At the r2SCAN level, H_i defect in amorphous In-W oxide, cation ratio In:W = 5:1 (structure 3, 165 atoms per cell) (remark: a learned potential made the glass; not checked against measurements) shows a mean energy over all O sites, relative to the most stable form found (charge +1) of 0.77 eV and a standard deviation of the energy over all O sites (charge +1) of 0.37 eV.